Computed values

- Ag2GeS4Zn (Pmn2_1), hole carriers: HSE06 + SOC maximum S²σ/τ at room temperature for abs(S) ≥ 100 μV/K 6.9 ×10¹⁰ W/(m K² s)
- Ba3Ga3O14Si2Ta (P321), hole carriers: r²SCAN + SOC (remark: The holes are so heavy that they may hop rather than move in bands, which the calculation assumes) peak relaxation-time-normalized power factor at room temperature 7.0 ×10¹⁰ W/(m K² s), peak relaxation-time-normalized power factor at 600 K 7.2 ×10¹⁰ W/(m K² s), peak relaxation-time-normalized power factor at 900 K 7.2 ×10¹⁰ W/(m K² s)
- Ag2BaGeS3Se (Cm), hole carriers: r²SCAN + SOC (remark: The undoped crystal's own electrons and holes change the coefficient by 10 μV/K or more up to 10¹⁸ per cm³ at 900 K, and the second set's often at heavier doping and lower temperature too. Those values hang on the gap, and on giving electrons and holes the same relaxation time. r2SCAN usually makes a gap too narrow. HSE06 gives these bands a gap of 1.44 eV) peak relaxation-time-normalized power factor at room temperature 3.6 ×10¹⁰ W/(m K² s), peak relaxation-time-normalized power factor at 600 K 12 ×10¹⁰ W/(m K² s), peak relaxation-time-normalized power factor at 900 K 23 ×10¹⁰ W/(m K² s)
- MgO5Zr2 (Cmcm), hole carriers: HSE06 + SOC peak relaxation-time-normalized power factor at room temperature 18 ×10¹⁰ W/(m K² s), peak relaxation-time-normalized power factor at 600 K 38 ×10¹⁰ W/(m K² s), peak relaxation-time-normalized power factor at 900 K 45 ×10¹⁰ W/(m K² s)
- SrSnTa2O7 (I-4m2), electrons: r²SCAN + SOC (remark: The undoped crystal's own electrons and holes change the coefficient by 10 μV/K or more up to 10¹⁹ per cm³ at 900 K, and the second set's often at heavier doping and lower temperature too. Those values hang on the gap, and on giving electrons and holes the same relaxation time. r2SCAN usually makes a gap too narrow. HSE06 gives these bands a gap of 1.33 eV) peak relaxation-time-normalized power factor at room temperature 6.1 ×10¹⁰ W/(m K² s), peak relaxation-time-normalized power factor at 600 K 17 ×10¹⁰ W/(m K² s), peak relaxation-time-normalized power factor at 900 K 28 ×10¹⁰ W/(m K² s)
- ZnO (P63mc), electrons: HSE06 + SOC peak relaxation-time-normalized power factor at room temperature 2.0 ×10¹⁰ W/(m K² s), peak relaxation-time-normalized power factor at 600 K 5.9 ×10¹⁰ W/(m K² s), peak relaxation-time-normalized power factor at 900 K 11 ×10¹⁰ W/(m K² s)
- chalcopyrite InAlAs2 (I-42d), electrons: HSE06 + SOC peak relaxation-time-normalized power factor at room temperature 3.4 ×10¹⁰ W/(m K² s), peak relaxation-time-normalized power factor at 600 K 23 ×10¹⁰ W/(m K² s), peak relaxation-time-normalized power factor at 900 K 60 ×10¹⁰ W/(m K² s)
- hexagonal O3Pr2, hole carriers: r²SCAN + SOC peak relaxation-time-normalized power factor at room temperature 34 ×10¹⁰ W/(m K² s), peak relaxation-time-normalized power factor at 600 K 55 ×10¹⁰ W/(m K² s), peak relaxation-time-normalized power factor at 900 K 61 ×10¹⁰ W/(m K² s)